First-principles data

- ScGe in I41/amd: r2SCAN plasma energy ħω_p along a 3.3 eV, Drude plasma energy ħω_p in the c direction 2.1 eV
- Co2(AsO4)Cl in P2_1/m, no. 11: r2SCAN+U one-dimensional r.m.s. amplitude of vibration of cobalt atoms at 298 K 0.086 Å, one-dimensional r.m.s. amplitude of vibration of arsenic atoms at 298 K 0.072 Å, one-dimensional r.m.s. amplitude of vibration of oxygen atoms at 298 K 0.099 Å, one-dimensional r.m.s. amplitude of vibration of chlorine atoms at 298 K 0.098 Å